Calculated properties

Formula & Symmetry & Method & Theoretical bandgap energy [eV] \\
\hline
TaNi2 & P6/mmm & r2SCAN+rVV10 & 0.00 \\